First-principles data

hafnium(IV) carbide [Fm3̄m], palladium diffusion by exchange with a vacancy, on Hf's site, paired with a vacancy of Hf | optB86b-vdW on r²SCAN geometries (remark: not checked against measurements) | solute-vacancy binding energy (positive if they attract) 2.19 eV
the reaction Cu(iPr-amd)* → Cu* + iPr-amd* on Al-terminated θ-CuAl2(001) precovered with 16.4 H per nm², 1.83 nm² cell, iPr-amd: N,N'-diisopropylacetamidinate | harmonic transition-state theory on RPBE//rev-vdW-DF2 (remark: the surface itself rearranges; the layer rearranges into a higher form than its reference, and a lower one may exist; may include a further rebuilding of the surface; the barrier may be far too high, as the top wasn't joined to the reactant; any barrier to entering the layer is left out; no saddle, as the path falls straight to the products; may be too fast, as any rise to the separated fragments isn't counted) | log10 of the reaction probability per collision from the gas (300 °C, if the layer doesn't block it) -5.7
titanium carbosilicide [P6₃/mmc], tantalum diffusion by exchange with a vacancy, starting from Ta on Si's site and a vacancy of Si, whose lowest pair has Ta moved to Ti's site | r2SCAN meta-GGA (remark: this method missed its lab check; diffusion in real samples may be far faster) | activation energy of diffusion with equilibrium vacancies (against bulk Si) 3.29 eV
reaction TiCpCl3* + H* → TiCl3* + CpH* on Si/Ti-terminated C54-TiSi2(131) (axes a < b < c) | r²SCAN+rVV10//rev-vdW-DF2 (remark: the same calculation in rev-vdW-DF2 missed its lab check; the saddle is only one stage's, and another may be higher; DFT didn't follow the whole path) | activation barrier from the separately adsorbed reactants 1.67 eV
Gd on the Hf sublattice paired with a missing O atom at the 180° ferroelectric domain wall on (100) in polar orthorhombic (Pca2₁) HfO₂, with the tetragonal pattern reversed and the polar layers in register, charge +1, defect at (0, 0, 0) and (0.25, -0.25, 0.25) of the non-polar parent's cell, 3-fold O site, one defect per 51 Å² of wall | PBEsol on r²SCAN+rVV10 geometries (remark: not checked against measurements; uncorrected for its images' field, which can attract the wall) | size of its energy difference between the two domains 0.015 eV
vapor-phase conversion of WOF₄ and In(CH₃)₃ into WO(CH₃)F₃ and In(CH₃)₂F by exchange of ligands | ωB97M-V//ωB97X-D3(BJ) | Eckart tunneling factor at the highest transition state (100 °C) 1 | Eckart tunneling factor at the highest transition state (200 °C) 1 | Eckart tunneling factor at the highest transition state (300 °C) 1 | Eckart tunneling factor at the highest transition state (400 °C) 1
C on O's site with added H near the interface of amorphous Al2O3 on amorphous InGa3Zn2O8, 1.8 Å into the amorphous InGa3Zn2O8 from interface 1 | TASK (remark: one site in one model; one charge is only metastable; the glass itself may hold the carrier; the passivant doesn't stay bonded at the defect; includes a wider rearrangement of the stack; an unsure charge correction; its depth differs with its charge; the same calculation in HSE06 missed its lab check) | transition level above valence band of amorphous InGa3Zn2O8 (+5/+4) 3.38 eV
Ge₄S₃Se [P1̄], arsenic at an interstitial site, an ordered alloy | DD-RSH-CAM | distance from the As atom to its nearest neighbour, Ge (charge +3) 2.46 Å | distance from the As atom to its nearest neighbour, S (charge +1) 2.17 Å | distance from the As atom to its nearest neighbour, S (charge -1) 2.18 Å
gas-phase ligand exchange Rh(EtCp)(chd) + AlCl3 → Rh(chd)Cl + Al(EtCp)Cl2, chd: 1,3-cyclohexadiene | ωB97X-D3(BJ) | transition-state entropy at 298 K and 1 bar (relative to the separated reactants, singlet path, step 1 of 2) -187.6 J/(mol K) | zero-point contribution to the transition-state enthalpy (relative to the separated reactants, singlet path, step 1 of 2) 0.8 kJ/mol
wurtzite AlN [P63mc], Tc on Al's site, charge -1, spin 5/2, about C3v symmetry, nucleus: Al with 4 N at 1.84 to 1.90 Å, 3.15 Å from the atom with the most spin, mean of 3 alike | HSE06 hybrid DFT (remark: the isotropic part lacks core polarization) | principal ²⁷Al hyperfine value (smallest in size) 2.93 MHz | principal ²⁷Al hyperfine value (middle in size) 3.50 MHz | principal ²⁷Al hyperfine value (largest in size) 4.87 MHz
hafnium(IV) silicate [I4₁/amd], antimony replacing hafnium, charge -2, spin 1/2, about D2d symmetry, nucleus: O with 1 Si at 1.61 Å and 1 Hf at 2.03 Å, 2.64 Å from the atom with the most spin, mean of 4 alike | DD-PBE0 on HSE06 geometries (remark: this charge is never the stable one) | isotropic ¹⁷O hyperfine coupling a -93.2 MHz | axial ¹⁷O hyperfine coupling b (A∥ = a + 2b) -8.85 MHz | quadrupole coupling eQVzz/h of ¹⁷O -4.01 MHz | net spin on the atom (in its Voronoi cell) 0.081 electrons
amorphous-phase Al₃O₃N, reaction Al-N + NH3 → Al-NH2 + H-N of one molecule with one Al-N bond, at one 1.92 Å bond picked as typical, with the attacked Al bonded to 2 O and 2 N, and the leaving N to 4 Al at angles of 100°, 101° and 113° to the bond | PBE0-D3(BJ) on r²SCAN+rVV10 geometries (remark: a learned potential made the glass) | calculated gap of the cell at Γ (before the molecule comes) 5.47 eV | calculated gap of the cell at Γ (with the molecule beside it, before it reacts) 5.67 eV | calculated gap of the cell at Γ (at the transition state) 5.63 eV | calculated gap of the cell at Γ (in the product) 5.48 eV
single Ge adatom on the W(100) surface | DFT (PBEsol) (remark: the same calculation in r2SCAN+rVV10 missed its lab check on barriers) | hopping diffusion barrier in the easiest direction 1.704 eV | hopping diffusion barrier in the second easiest direction 1.859 eV | barrier for exchange with a surface atom 2.048 eV
H interstitial in amorphous In-Zn-O (In:Zn = 2:1), 168-atom sample no. 8, Fermi level at the conduction band minimum, against ½H2 | HISS (remark: a learned potential made the glass; the activation energy is too high, to judge by measurements; corrected for the glass's own relaxation) | lowest formation energy plus long-range migration barrier (charge +1) 0.18 eV
the reaction Ti(cyclo[CCHCHCHCHCH])(C6H6)* → Ti(C6H6)* + cyclo[CCHCHCHCHCH]* on Si-terminated TiSi(210) (axes b < c < a) | harmonic transition-state theory on optB88-vdW//rev-vdW-DF2 (remark: the same calculation in rev-vdW-DF2 missed its lab check on barriers; an adsorbate's ring lies on the surface, and has nearly left its metal; the saddle has no imaginary mode on a rigid slab) | log10 of the forward rate constant in s⁻¹ (200 °C) 8.7 | log10 of the forward rate constant in s⁻¹ (300 °C) 9.4 | log10 of the forward rate constant in s⁻¹ (400 °C) 9.8
NbN [P-6m2], Ir migration by the interstitial mechanism | r2SCAN meta-GGA (remark: not checked against measurements) | migration barrier (within the (001) plane) 2.00 eV | upper bound on the migration barrier (in all three dimensions) 2.99 eV | solution energy at the highest saddle (against bulk Ir) 13.22 eV
zincblende ZnS(110) surface with one H₂S adsorbed per surface Zn atom and 1/3 of the molecules dissociated to SH + H, band of the S-H stretch of SH bonded to Zn (mixed with the free S-H stretch of hydrogen-bonded SH2 bonded to Zn; one mode per cell), 1.2 nm² cell | r²SCAN+rVV10 | mean length of the stretching bonds 1.345 Å | Cartesian force constant between the bond's two atoms (along the bond) 24.9 eV/Å² | share of the named motion in the band 75 %
zirconium(IV) silicate [I4₁/amd], palladium replacing silicon | r2SCAN meta-GGA | distance from the Pd atom to its nearest neighbour, O (charge -1) 1.90 Å | displacement of the Pd atom from the lattice site (charge -1) 0.50 Å | distance from the Pd atom to its nearest neighbour, O (charge -2) 1.89 Å | displacement of the Pd atom from the lattice site (charge -2) 0.71 Å | distance from the Pd atom to its nearest neighbour, O (charge -3) 1.96 Å | displacement of the Pd atom from the lattice site (charge -3) 0.87 Å
chd adsorbed on Rh(111) precovered with 1.9 (EtCp) per nm², 1.57 nm² cell, chd: 1,3-cyclohexadiene | r²SCAN+rVV10//rev-vdW-DF2 (remark: the same calculation in rev-vdW-DF2 missed its lab check on clean surfaces; the slab's lower magnetic state isn't used) | adsorption energy (negative if bound) -2.36 eV
diamond cubic Si [Fd-3m], C on Si's site next to Sb on Si's site, net spin 1 μB at charge 0 and 0 μB at charge -1 | HISS (remark: from an extrapolated curve; such barriers missed their lab check, and real ones can be far lower) | classical capture barrier from the configuration-coordinate curves (hole capture at charge -1) 2.43 eV
cubic indium monophosphide [F4̄3m], nitrogen–phosphorus defect pair (N_P–P_In), charge +1, spin 1/2, about C3v symmetry, nucleus: P with 3 P at 2.26 Å, part of the defect, 3.23 Å from the atom with the most spin | PBEsol on HSE06 geometries (remark: this charge is never the stable one) | net spin on the atom (in its Voronoi cell) 0.079 electrons
alpha-quartz silicon(IV) oxide [P3₂21], boron–sodium defect pair (B_Si–Naᵢ), charge -1, spin 1/2, about C1 symmetry, nucleus: O with 2 Si at 1.62 to 1.63 Å, 3.26 Å from the atom with the most spin | r²SCAN on HSE06 geometries (remark: this charge is never the stable one; in a test radical the isotropic part was over 25% off the all-electron value) | isotropic ¹⁷O hyperfine coupling a -22.0 MHz | axial ¹⁷O hyperfine coupling b (A∥ = a + 2b) -2.90 MHz
CdF₂(111) facet, reaction Cd(Me2amd)* + F* + H(Me2amd)(g) → Cd(Me2amd)2* + HF(g) (Me2amd = N,N'-dimethylacetamidinate) at a top Cd atom (originally bonded to 7 F), 1.50 nm² cell | rev-vdW-DF2//r²SCAN+rVV10 (remark: not checked against measurements; a state may be metastable) | reaction energy of the ligand's uptake 0.16 eV
gaseous W(CO)5(OH2), name: aquapentacarbonyltungsten | G0W0@ωB97X-D3(BJ)//ωB97X-D3(BJ) (remark: not checked against measurements) | binding energy of occupied level 13 (counted from the highest, with levels of like energy grouped) 20.8 eV | binding energy of occupied level 14 (counted from the highest, with levels of like energy grouped) 33.3 eV | binding energy of occupied level 15 (counted from the highest, with levels of like energy grouped) 34.2 eV